First-principles data

| crystal | symmetry | case | method | (S²σ/τ)_max at room temperature [×10¹⁰ W/(m K² s)] | (S²σ/τ)_max at T = 600 K [×10¹⁰ W/(m K² s)] | (S²σ/τ)_max at T = 900 K [×10¹⁰ W/(m K² s)] |
|---|---|---|---|---|---|---|
| trigonal LaInTeO6 | P-31c | free carriers (electrons) | r²SCAN+SOC | 2.8 | 7.9 | 13 |